Simulation summary

With r2SCAN+rVV10, we obtain for the reaction [C5HF6O2]* + MoO2Cl2 → Cl* + [C5HF6O2]MoO2Cl at a full inhibitor layer of hexafluoroacetylacetone (enol) (bound by Hhfac + NH2* → C5HO2F6* + NH3; 1.7 per nm²), less one molecule per cell, on amorphous Si3N4 film surface with NH2 and NH site densities of 4.3 and 4.3 nm⁻², respectively (A = 1.16 nm² per cell) (remark: one patch of a glass that a learned potential made; the slab has a lower form) a Bader charge of the reacting Si atom at the transition state of 3.04 e, a Bader charge of the reacting O atom at the transition state of -1.23 e, a Bader charge of the reacting Mo atom at the transition state of 2.58 e and a Bader charge of the reacting Cl atom at the transition state of -0.60 e.

Calculations on the etch step (*CH2)(*O)2SiF + H2O(g) → (*CH2)(*O)SiF(OH) + *OH (H2O breaking the Si-O back bond; CH2 in place of one of the site's O neighbours) on α-cristobalite SiO2(101) with 4.9 single silanols per nm² (1.63 nm² cell) with r2SCAN+rVV10 (remark: charges from the smooth valence density) yield a Bader charge of the reacting Si atom at the transition state of 3.12 e and a Bader charge of the reacting H atom at the transition state of 0.68 e.

With r2SCAN+rVV10, we obtain for the reaction Si-H* + RuO4 → Si-(RuO4·H)* on 4H-SiC(0001), with one H on each top Si atom (0.98 nm² cell) (remark: on the hexagonally stacked one of this polytype's two terraces) a Bader charge of the reacting Si atom at the transition state of 2.75 e and a Bader charge of the reacting H atom at the transition state of -0.33 e.